DFT results

We ran LAK on r2SCAN geometries on an O atom (bonded to 2 In and 2 Zn; 3.28 Å from the defect) at an O vacancy holding two H (charge 0; as two H on metals; the missing O was bonded to 3 In and 1 Zn; nearest metals In at 1.7 Å, Zn at 2.3 Å, In at 2.4 Å, In at 2.7 Å and In at 3.6 Å) in amorphous In-Zn-O with In:Zn = 1:3 (remark: such values missed their lab check; a learned potential made the glass) and found that its ¹⁷O quadrupolar coupling constant C_Q is 2.11 MHz.